Simulation summary

Mg11As4Se5 (I-4m2), gap: HSE06, wavelength: 589, thickness: 500
functional: r²SCAN with independent particles and HSE06's gap, at 589 nm
refractive index at 589 nm (for photon energies below the direct gap): 2.57
birefringence at 589 nm (if below the direct band gap): 0.040

cubic SnRhMgLi (F-43m, No. 216)
functional: r²SCAN
net spin moment: 0.00 Bohr magnetons per atom

orthorhombic Sn3MnO8 (Pmmm, No. 47)
functional: r²SCAN+rVV10
G-modulus: 103 GPa
E: 267 GPa

LiLaPd6B (P42/mmc), (102) surface
functional: r²SCAN
surface energy per unit area: 1.45 J/m^2